DFT results

With PBE0-D3(BJ)//ωB97X-D3(BJ), we obtain for the gas-phase dissociative ionization e⁻ + SbO → Sb⁺ + O + 2 e⁻ (remark: not checked against measurements; an atom's spin-orbit lowering may be too small) a thermochemical threshold energy at 0 K of 12.75 eV.

With HSE06, we obtain for Ni-for-Se substitution in a freestanding 2H-phase WSe2 monolayer (remark: a hybrid suits the metal reservoir poorly; a lower bound, as the guest's own compounds aren't counted; not checked against measurements) a formation energy when neutral (W-rich, with Ni from fcc Ni) of 2.24 eV and a formation energy when neutral (Se-rich, with Ni from fcc Ni) of 3.21 eV.